Calculations on LiBeP (P4/nmm, tetragonal) with r²SCAN yield a magnetic moment of 0.0 μB per atom.

Calculations on Dy$_{2}$Pd$_{2}$Cd (P4/mbm, tetragonal) with r²SCAN yield a formation energy of -0.9 eV per atom.

With PBEsol interface line-up with HSE06 oxide band edges, we obtain for TaC on 2.75 nm HfO2 and 0.5 nm SiO2, oxygen plane with 3 N, contact plane with 1 Nb and 3 Ru an effective work function of 4.60 eV.

With Quantum ESPRESSO (PBE, charged gate), we obtain for CN|Ge1Si1Ge2Si1|Cl at −3% strain with 8.3×10¹² electrons per cm² a Stark shift of the gap of -49 meV, a gate voltage of -2.80 V and a capacitance-equivalent thickness of 1.80 nm.

Calculations on Ca$_{4}$GeN$_{4}$ (P$\bar{4}$3n, cubic) with r²SCAN yield a formation energy of -0.9 eV per atom.

Calculations on the (110) surface of BaAg$_{2}$Ge$_{2}$ (I4/mmm, tetragonal) with r²SCAN yield a work function of 3.5 eV.

With the study of a defect in DD-RSH-CAM (on r2SCAN's structures), we obtain for a vacant N site in Sr$_{2}$(CN$_{2}$)Cl$_{2}$ (C2/m, monoclinic) an anion vacancy's donor level below the conduction-band bottom, by DD-RSH-CAM of 1.74 eV, a defect's acceptor level by DD-RSH-CAM, above the valence-band top of 6.06 eV and a defect's deepest level by DD-RSH-CAM, from the nearer band edge of 1.74 eV.

With our DFT code (r2SCAN), we obtain for WS$_{2}$ doped to 10^19.5 cm⁻³ with niobium and grown at 1100 °C with the anion chemical potential a fraction 0.85 of the way from the anion-poor to the anion-rich limit a log10 of the holes per cm³ of 18.99 and a supersaturation of -0.921 eV.